DFT results

Crystal & Space group & System & Theory & Remark & γ$_{surf}$ [J/m2] \\
\hline
nickel silicide Ni$_{7}$Si$_{3}$ & C2/m & (100) facet, 11.9 Å slab & r2SCAN & - & 2.08 \\
rubidium copper fluoride RbCuF$_{3}$ & I4/mcm & (100) facet, 5.9 Å slab & r2SCAN+SOC & doubtful: it includes the strain energy of another functional's geometry & 0.39 \\
(10-10) Cs$_{3}$ClBr$_{2}$ surface & P-3m1 & 4.3 Å slab & HSE06 & - & 0.18 \\
(110) Ga$_{3}$PAs$_{2}$ surface & C222$_{1}$ & 15.9 Å slab & HISS+SOC & doubtful: it includes the strain energy of another functional's geometry & 1.28 \\